Formula & Case & Theory & Remark & Activation energy of the vacancy hop relative to Hf's own (barrier difference less binding) [eV] \\
\hline
Ru_Hf substitutional defect in amorphous Hf41Si11N48 & mean over sites & RPBE on r2SCAN geometries & not checked against measurements; a learned potential made the glass; some hops don't start from their lowest state; the electronic state varies in some hops; sites were chosen for an easy hop of the host's atom & -0.27 \\